Calculated properties

tetragonal Pd₂LaSi₂ [I4/mmm, tetragonal], La 3d5/2 core electrons by HSE06 hybrid DFT -> BE relative to E_F 827.46 eV
tetragonal BaO2 [I4/mmm], O 1s core level by HSE06 hybrid DFT -> BE relative to the VBM 528.96 eV